DFT results

Q: What does DFT (PBEsol) give for rock-salt NaBr (+3% (001) biaxial strain)?
A: The lowest Γ-point phonon frequency excluding acoustic modes (imaginary reported as negative) is 102.8 cm⁻¹.

Q: What does WC give for ZnHgS<sub>2</sub> [P6<sub>3</sub>mc] (+2.4% strain along the [11-20] axis, no transverse cell relaxation)?
A: The lowest Γ-point phonon frequency excluding acoustic modes (imaginary reported as negative) is 25.80 cm⁻¹.